Calculated properties

r²SCAN gives Au6CuAgSn6 in R3, no. 146 a density of 10.73 g/cm³, a mean distance to the nearest neighbour of 2.728 Å, a lattice constant a of 7.998 Å, a lattice constant c of 17.31 Å, a mean distance from Ag to its 12 nearest neighbours of 3.088 Å and a mean distance from Cu to its 12 nearest neighbours of 3.042 Å. r²SCAN predicts that Rb2LiCrI6 in P-3m1 has a theoretical band gap of 1.27 eV. BLYP gives Ni4Au in C2/m a density of states within about 0.4 eV of the Fermi level of 1.492 states/eV per atom, a spin polarisation near the Fermi level of -58.42 % and a largest spin moment on one atom of 0.596 μB. MS1 gives EuPt4In in F-43m a density of states within about 0.4 eV of the Fermi level of 1.487 states/eV per atom, a spin polarisation near the Fermi level of 74.98 % and a largest spin moment on one atom of 6.409 μB.